Simulation summary

Compound; Symmetry; Case; Theory; Remark; Result
MgBe3Te4; P-43m; temperature: 300; Boltzmann equation in PET-MAD, on a structure that the potential relaxed and DFT didn't; -; "mean lattice thermal conductivity at 300 K by the Boltzmann equation in a learned potential 21.58 W/(m K); lattice thermal conductivity in its best direction at 300 K by the Boltzmann equation in a learned potential 21.58 W/(m K); lattice thermal conductivity in its worst direction at 300 K by the Boltzmann equation in a learned potential 21.58 W/(m K); ratio of the best direction's lattice thermal conductivity to the worst's at 300 K by the Boltzmann equation in a learned potential 1.00; mean lattice thermal conductivity with one isotope of each element at 300 K by the Boltzmann equation in a learned potential 24.04 W/(m K); mean width of the phonons, as a share of their frequency, at 300 K by the Boltzmann equation in a learned potential 0.78 %"
Ca3SiO4I2; P-1; -; r2SCAN+rVV10; -; bulk modulus 37 GPa
NaCa2SbO; P4/mmm; -; r2SCAN+rVV10; -; "density 3.83 g/cm³; energy above competing phases 29 meV/atom; cohesive energy 4.11 eV/atom"
BeGaBO4; I2_12_12_1; -; r2SCAN, at 300 K with vibrations; -; volume at 300 K with vibrations by r2SCAN 8.31 Å³ per atom
Ca6ZrO8; Fm-3m; -; Boltzmann equation in r2SCAN; -; "share of the lattice thermal conductivity that is tunnelling between modes at 300 K by the Boltzmann equation in r2SCAN 5.56 %; ratio of the best direction's lattice thermal conductivity to the worst's at 300 K by the Boltzmann equation in r2SCAN 1.00; lattice thermal conductivity in its worst direction at 300 K by the Boltzmann equation in r2SCAN 7.47 W/(m K); mean width of the phonons, as a share of their frequency, in r2SCAN at 300 K 1.9 %; mean lattice thermal conductivity in r2SCAN at 300 K 7.47 W/(m K)"
ScZrN; P-6m2; -; r2SCAN; -; net magnetic moment 0.0 μB per atom
RuBeSi; I4mm; temperature: 300, grain: 20; Boltzmann equation in r2SCAN; without scattering by electrons; "mean lattice thermal conductivity at 300 K by the Boltzmann equation in r2SCAN 25.95 W/(m K); lattice thermal conductivity in its worst direction at 300 K by the Boltzmann equation in r2SCAN 23.95 W/(m K); ratio of the best direction's lattice thermal conductivity to the worst's at 300 K by the Boltzmann equation in r2SCAN 1.12; mean lattice thermal conductivity in r2SCAN at 300 K in grains of 20 nm 8.7 W/(m K)"
GaAlTiO5; Amm2; (010) surface; r2SCAN; -; surface energy 1.2 J/m²
KSrIrWO6; F-43m; -; PBEsol; -; static dielectric constant 24
Zr2CS MAX phase; P63/mmc; (0001) surface; r2SCAN; -; surface energy 1.7 J/m²
Bi2PTe3I2Br; Cm; -; rev-vdW-DF2; -; computed band gap 0.9 eV
Na12Li4Al4GeTe12; I23; -; HSE06; -; net magnetic moment 0.0 μB per atom